DFT results

Hf3NbSe8 (C2/m) was studied in TPSS (remark: doubtful: it includes the strain energy of another functional's geometry), where its formation energy equals -1.04 eV per atom. Pd2CuSn (No. 25) was studied in vdW-DF-cx, where its formation energy equals -0.33 eV per atom. Ca2LuNi3O7 (No. 47) was studied in PBE+U, where its formation energy equals -2.21 eV per atom. Within DFT (PBEsol), Ba2HfPbO6 (No. 123) is found to have a formation energy of -2.63 eV per atom.